First-principles data

HSE06 run on FeCo2 (space group C2/m), (110) surface, 3.4 Å film finished: DOS near EF (about ±0.2 eV) = 0.155 states/eV per atom, spin polarization ratio near the Fermi energy = 67.36 %, maximum atom-resolved spin moment = 3.255 μ_B
vdW-DF3-opt2 run on Ta4WC5 (space group #12), (100) face, 18.0 Å thick finished: calculated band gap = 0.0 eV